DFT results

## bixbyite-phase Y2O3(111) after hydroxylation, with 3.1 OH/nm² in bridging positions, surface Y atom (bonded to 5 O, and to 2 C of the adsorbate; 1.6 Å below the adsorbate-free surface's top heavy atom) beside the adsorbed product of the step OH* + aniline → NHPh* + H2O, at a coverage of 0.52/nm²
r2SCAN ΔSCF on r2SCAN+rVV10 geometries results
remark: its lab check passed, but had no case like this; the product may have lower forms; less sure for a transition metal in a compound
yttrium 3d5/2 core-electron binding energy shift (ΔCEBE) from the same level in the substrate: 0.21 eV
Y 3d5/2 core-level shift excluding final-state screening, relative to the same line of the substrate: 0.32 eV
final-state relaxation term in BE(Y 3d5/2) − BE(substrate Y 3d5/2): -0.11 eV